Simulation summary

Within HSE06, a sheet of BiSbS3 in Cm (2 layers) (remark: doubtful) is found to have an electron affinity of 4.84 eV.
A slab cut parallel to the (11$\bar{2}$0) plane of GaP (about 8 Å thick, with Sb for the outermost P) was studied in HSE06@PBE, where its electron affinity equals 3.46 eV.
The (001) face of SiGe in Pnma (3.4 Å film, hydrogen-capped) was studied in rev-vdW-DF2, where its electron affinity equals 3.51 eV.
The (010) face of Sn$_2$Ge$_4$Se$_3$Te$_3$ in Cm (6.3 Å film) was studied in r2SCAN, where its electron affinity equals 4.17 eV.
The (010) face of BiAgS in Pnma (6.6 Å film) was studied in HSEsol, where its electron affinity equals 4.23 eV.
Within PBEsol+D3, the (0001) surface of α-quartz SiO2 in P3221 (10.9 Å film) is found to have an electron affinity of 4.59 eV. Experimentally, SiO2 (phase not stated) has an electron affinity of 0.9 eV.
Within PBE, the (001) face of Hg$_2$P$_3$Cl in C2/c (7.5 Å film) is found to have an electron affinity of 5.20 eV.
The (11$\bar{2}$0) face of InCuO$_2$ in R3m (3.4 Å film) was studied in PW91, where its electron affinity equals 4.17 eV.
Within PBE0@PBE, a 2D slab of Bi$_2$Br$_3$I$_3$ in Cm (2 layers) (remark: doubtful) is found to have an electron affinity of 3.46 eV.
Within LAK, a 2D slab of BiSbTe$_3$ is found to have an electron affinity of 3.98 eV.
A 2D slab of Ge$_2$SSe in Pmc2$_1$ (1 layer) was studied in HSE06@PBE, where its electron affinity equals 3.08 eV.
Within r2SCAN+D3(BJ), a sheet of LaOBiS2 in P4/nmm (2 layers) is found to have an electron affinity of 4.44 eV.
Within HSE06@PBE, the (11-20) surface of LaYO3 in P3m1 (9.5 Å film) is found to have an electron affinity of 1.10 eV.
Within LDA, the (11$\bar{2}$0) face of Ca$_2$PI in R$\bar{3}$m (17.2 Å film) is found to have an electron affinity of 2.74 eV.
Within PBEsol, a 2D slab of Sn$_2$Ge$_2$Se$_5$S$_3$ (remark: doubtful) is found to have an electron affinity of 5.65 eV.
The (11$\bar{2}$0) face of Cs$_2$HF in R$\bar{3}$m (8.6 Å film) was studied in PBE, where its electron affinity equals 0.77 eV.